crystal, space group, system, theory, remark, refractive index n, birefringence Δn, experiment
Sr3Cr2O8 (strontium chromium oxide), "R-3m, no. 166", at the r2SCAN+U geometry, "r2SCAN+U with independent particles and HSE06's gap, at 589 nm", -, 2.23, 0.136, -
cubic NaClO3, -, -, GGA-PBEsol, "of the electrons alone, at long wavelengths", 1.55, 0.000, "refractive index 1.513 (at 656.3 nm, 298 K)"
ZrTe3O8, "Ia-3, no. 206", -, GGA-PBE, "of the electrons alone, at long wavelengths", 2.14, 0.000, -
h-YInO3, -, -, RPBE, "of the electrons alone, at long wavelengths", 2.11, 0.0508, -